We ran rev-vdW-DF2 on r2SCAN+rVV10 geometries on the reaction Zr-O + H2O → Zr-OH + H-O of one molecule with one Zr-O bond in amorphous ZrSiO4 (lowest found in a search over such bonds) (remark: barely checked against measurements; a learned potential made the glass; probably about 0.2 eV too low, to judge by coupled cluster on molecules; the search is unsure in glasses with a metal; the attacked bond doesn't fully break) and found that its transition-state energy (relative to the free gas and the empty glass) is -0.81 eV.
When gaseous Ta(NH2)4 (name: tetraamidotantalum) is calculated with ωB97X-D3(BJ), the Ta-N distance (center to ligand) is 2.000 Å, the smallest N-Ta-N angle is 106 degrees and the largest N-Ta-N angle is 114 degrees.
We ran HSE06 on r2SCAN geometries on an In atom (bonded to 5 O at 2.08 to 2.31 Å) in In2O3 in the amorphous phase (defect-free, quenched sample 3) (remark: such values missed their lab check, which had only other elements; a learned potential made the glass) and found that its quadrupole coupling C_Q of ¹¹⁵In is -239 MHz.
We ran rev-vdW-DF2//r2SCAN+rVV10 on H2 adsorbed on β-Si3N4(0001) with 6.0 OH and 6.0 NH per nm², carrying the product of Mo(CO)6 → Mo(CO)5* + CO (1.50 nm² cell) (remark: not checked against measurements; the slab has a lower form) and found that its molecular adsorption energy (negative if bound) is -0.08 eV.
We ran ωB97M-V//ωB97X-D3(BJ) on the dissociation of gaseous AsO(OH)2⁺ into As(OH)2 and O⁺ (remark: not checked against measurements) and found that its dissociation energy at 0 K is 8.23 eV.
We ran HSE06 on r2SCAN geometries on a Ga atom (bonded to 4 O; 3.53 Å from the defect) at an O vacancy holding one H (charge +1; as H on metal; the missing O was bonded to 1 In and 2 Ga; nearest metals Ga at 1.7 Å, In at 2.2 Å, Ga at 2.5 Å, Zn at 3.0 Å and Ga at 3.5 Å) in low-density a-InGaZnO4 (ρ = 5.53 g/cm³) (remark: such values missed their lab check; a learned potential made the glass) and found that its quadrupole coupling C_Q of ⁷¹Ga is 12.7 MHz.
We ran PBE0-D3(BJ)//ωB97X-D3(BJ) on the gas-phase ion-pair formation e⁻ + Ta(NEt2)2 → Ta(NEt2)⁻ + NEt2⁺ (rearranged) + e⁻ (remark: not checked against measurements) and found that its thermochemical threshold energy at 0 K is 8.79 eV.
When an In atom (neighbours O at 2.15, 2.25, 2.31, 2.38 and 2.43 Å; H at 1.85 Å; nearest metal Zn at 2.90 Å; 1.74 Å from the defect) at an O vacancy holding one H (charge -1; as H on metal; the missing O was bonded to 3 In and 1 Zn; nearest metals In at 1.7 Å, Zn at 2.1 Å, In at 2.5 Å, In at 2.6 Å and In at 3.4 Å) in amorphous In-Ga-Zn-O (In:Ga:Zn = 5:1:3) is calculated with HSE06 on r2SCAN geometries (remark: such values missed their lab check, which had only other elements; a learned potential made the glass; it may ionize in a larger cell; metals trap two of the electrons, and in HSE06 such forms are almost never as stable as charge +1), the quadrupole coupling C_Q of ¹¹⁵In is 283 MHz and the field-gradient asymmetry η is 0.46.
When a Mn-for-Mg substitution in B1 magnesia (in its lowest form at each charge) is calculated with DD-r2SCAN (remark: not checked against measurements), the transition level above valence band (+2/+1) is 2.28 eV, the pressure coefficient of the transition level's height above the valence band (+2/+1) is 3 meV/GPa and the pressure coefficient of the transition level's depth below the conduction band (+2/+1) is 62 meV/GPa.
We ran r2SCAN+rVV10 on Hf(MeCp)2Me(OMe) adsorbed on bare Ru(0001) (coverage 0.63 per nm², intact) (remark: partly dissociated, with a bond stretched by over 18%; at best metastable, as a reacted form is lower in r2SCAN+rVV10) and found that its shortest bond from adsorbate C to surface Ru is 2.16 Å, its largest change in Hf-C bond length on adsorption is 0.646 Å, its largest change in C-C bond length on adsorption is 0.085 Å and its largest change in Hf-O bond length on adsorption is -0.036 Å.
We ran RPBE//r2SCAN+rVV10 on the reaction O-SiH(NMe2)2* + OH → O-Si(NMe2)2(OH)* + H (ligand's substitution by a radical; following O-H* + SiH(NMe2)3 → O-SiH(NMe2)2* + HNMe2; the grafted Si is bonded to one O of the surface) on hydroxylated (101) surface of α-cristobalite SiO2, 4.9 OH nm⁻², all single silanols (1.63 nm² cell) (remark: not checked against measurements; the surface has already gained unpaired spins) and found that its adsorption energy before reaction (negative if bound) is -1.22 eV.
We ran r2SCAN with spin–orbit coupling + Boltzmann transport with a constant mean free path on Mg4Ir7As6 in Im-3m (r2SCAN structure) (remark: the same calculation in r2SCAN missed its lab check) and found that its ordinary weak-field Hall coefficient at 295 K (negative if electron-like) is 3.76 ×10⁻¹⁰ m³/C.
When adsorbed HI on bare Co(0001) (coverage 1.19 per nm², reacted: split into I (on Co) and H (on Co), 1 I-H bond opened) is calculated with r2SCAN+rVV10 (remark: this method missed its lab check; other products may be lower), the reactive adsorption energy from the gas (negative if exothermic) is -2.97 eV.
When a freestanding [111]-oriented nanowire, 0.57 nm in diameter, of tantalum metal in Im-3m (4 atoms per repeat) is calculated with RPBE on rescaled r2SCAN geometries (remark: partly reconstructed from the ideal cut), the largest atomic magnetic moment is 0.21 μB, the lowest atomic magnetic moment (negative if opposed to the largest) is 0.06 μB and the net sum of the atomic magnetic moments (per 4-atom cell) is 0.54 μB.
We ran rev-vdW-DF2 on atomic sulfur on the bare Cu(111) surface (coverage 1.14 per nm²) and found that its shortest bond from adsorbate S to surface Cu is 2.22 Å.
When the reaction [C5HF6O2]* + Ru(tmm)(CO)3 → [C5HF6O2]Ru(tmm)(CO)2* + CO (Ru(tmm)(CO)3 = tricarbonyl(trimethylenemethane)ruthenium) at a full inhibitor layer of hexafluoroacetylacetone (enol) (bound by Hhfac → C5HO2F6* + ½ H2; 2.8 per nm²), less one molecule per cell, on bare TiN(100) slab (1.78 nm² cell) is calculated with r2SCAN+rVV10 (remark: not checked against measurements; a structure isn't fully relaxed; from a constrained structure, not a true saddle; its electronic state is in doubt), the transition-state energy (relative to the separated reactants) is 2.30 eV and the activation barrier (from the adsorbed state) is 3.13 eV.
We ran harmonic transition-state theory on r2SCAN+rVV10//rev-vdW-DF2 on H2 dissociation (H2* → 2 H*) on Mo(110) with 1.8 preadsorbed CH2CHCH2 per nm² (1.12 nm² cell) (remark: the same calculation in rev-vdW-DF2 missed its lab check on clean surfaces' barriers) and found that its log10 of the backward rate constant in s⁻¹ (300 °C, per site at unit coverages) is 2.8 and its log10 of the reaction probability per collision from the gas (300 °C, if the layer doesn't block it) is 0.0.
When Si-terminated fluorite NiSi2(111) under a thin melt-quenched TaN layer (layer of 44 atoms per nm², mean of 2 samples, cut with its top layer 0.78 Å above the next (Ni) layer, 151 Å² surface cell) is calculated with r²SCAN (remark: not checked against measurements; a learned potential made the layer), the fraction of reflected electrons that keep their in-plane wavevector is 0.49 and the fraction of electrons reflected into another band is 0.39.
When L12 lanthanum tristannide is calculated with r2SCAN + Boltzmann transport (remark: this method missed its lab check; the lattice has imaginary phonons at 295 K in one or more functionals), the phonon-limited resistivity at 295 K is 26.8 μΩ cm, the phonon-limited resistivity at 373 K is 33.7 μΩ cm and the phonon-limited resistivity at 673 K is 59.1 μΩ cm.
When aqueous [Ni(NH3)3(OH)(H2O)2]⁺ (octahedral, triplet) is calculated with ωB97M-V/SMD//B3LYP-D4 with no outer waters, the intrinsic atomic orbital charge on Ni is 1.33 e, the mean intrinsic atomic orbital charge per ammonia ligand is 0.13 e, the intrinsic atomic orbital charge on the hydroxide ligand is -0.72 e, the mean intrinsic atomic orbital charge per water ligand is 0.00 e, the intrinsic atomic orbital charge on the most positive H is 0.417 e and the spin population on Ni is 1.73.
When the elementary step cyclo[CH2CH2CH2CH2CH]_ads → cyclo[CH2CH2CH2CHCH]_ads + H_ads at the Al-terminated Al3Ta(110) surface is calculated with rev-vdW-DF2 (remark: this method missed its lab check), the activation barrier from the adsorbed reactant is 1.04 eV.
We ran GGA-PBEsol on Ti on Si's site in diamond cubic Si in Fd-3m (neutral) (remark: from a small supercell, whose images affect the defect strongly) and found that its distance from Ti to Si (the 4 nearest Si) is 2.49 Å and its stretching force constant between Ti and Si (the 4 nearest Si) is 7.7 eV/Å².
When single Sb atom on free-standing monolayer 1H-WS2 with a single W vacancy (where it lands) is calculated with r2SCAN+rVV10, the Bader charge of Sb is 1.19 e, the Hirshfeld moment of Sb is 0.08 μB, the net spin moment is 3 μB and the shortest Sb-S distance is 2.42 Å.
We ran r2SCAN+rVV10 on a free-standing (100) slab of tetragonal (P42/nmc) Hf0.5Zr0.5O2 with 8 cation layers (indexed on a 3.6 × 3.6 × 5.2 Å cell, Hf and Zr in alternate planes, with 5 H2O taken up on each face per 37 Å² cell) (remark: not checked against measurements; some molecules are loosely bound and turn easily; sensitive to the arrangement of H) and found that its effective coordination number in cation layer 7 (counted from the face with the higher vacuum level) is 7.1 and its effective coordination number in cation layer 8 (counted from the face with the higher vacuum level) is 6.3.